First-principles data

When the F_O defect in a-In-Ga-Zn-O with a cation ratio of In:Ga:Zn = 4:1:1 is calculated with HISS (remark: a learned potential made the glass; not checked against measurements; the sites that gave a value needn't be typical), the σ(ΔE_rxn) over sites for filling V_O from ½F2 (q = 0 → +1, E_F = E_C) is 0.18 eV and the σ(ΔE_rxn) over sites for filling V_O from ½F2 (q = +2 → +1, E_F = E_C) is 0.36 eV.

We ran HSE06 (relaxed in HSE06) on the F_O defect in a-In-Ga-Zn-O with a cation ratio of In:Ga:Zn = 2:1:2 (remark: a learned potential made the glass; not checked against measurements; the sites that gave a value needn't be typical) and found that its σ(ΔE_rxn) over sites for filling V_O from ½F2 (q = 0 → +1, E_F = E_C) is 0.40 eV.